| Formula | Case | Functional | Remark | Result |
|---|---|---|---|---|
| a-InGaZnO4 obtained at a quenching rate of 270 K ps⁻¹ | O atom (bonded to 1 In and 3 Zn; to 1 In, 1 Ga and 2 Zn without the defect; 2.29 Å from the defect) at an O vacancy (charge 0; the missing O was bonded to 1 In, 1 Ga and 2 Zn; nearest metals Zn at 1.7 Å, Zn at 1.7 Å, Ga at 1.7 Å, In at 2.4 Å and In at 3.4 Å) | DFT (r2SCAN) | such values missed their lab check; a learned potential made the glass; includes a lasting rearrangement of the glass | quadrupole coupling C_Q of ¹⁷O 3.64 MHz; field-gradient asymmetry η 0.56 |
| amorphous In-Zn oxide (In:Zn = 1:1) | O atom (bonded to 1 In and 3 Zn at 1.94 to 2.17 Å), defect-free, quenched sample 4 | DFT (r2SCAN) | such values missed their lab check; a learned potential made the glass | quadrupole coupling C_Q of ¹⁷O 3.62 MHz; field-gradient asymmetry η 0.58 |
| amorphous In-Ga-Zn oxide (In:Ga:Zn = 5:1:6) | O atom (bonded to 2 In and 1 Zn; 3.79 Å from the defect) at interstitial H (charge -1; as a hydroxyl; nearest metals Zn at 2.4 Å, Zn at 2.5 Å, Zn at 2.5 Å, Ga at 2.7 Å and In at 2.8 Å) | LAK on r2SCAN geometries | such values missed their lab check; a learned potential made the glass; it may ionize in a larger cell; metals trap two of the electrons, and in HSE06 such forms are almost never as stable as charge +1; includes a lasting rearrangement of the glass | quadrupole coupling C_Q of ¹⁷O 3.95 MHz |
| amorphous oxide of In and Zn in the atomic ratio 1:5 | O atom (bonded to 4 Zn; 3.41 Å from the defect) at an O vacancy holding two H (charge +2; as one H on metal and a hydroxyl; the missing O was bonded to 3 In; nearest metals In at 2.1 Å, In at 2.2 Å, In at 2.9 Å, Zn at 3.5 Å and In at 3.6 Å) | DFT (r2SCAN) | such values missed their lab check; a learned potential made the glass | quadrupole coupling C_Q of ¹⁷O -1.29 MHz; field-gradient asymmetry η 0.59 |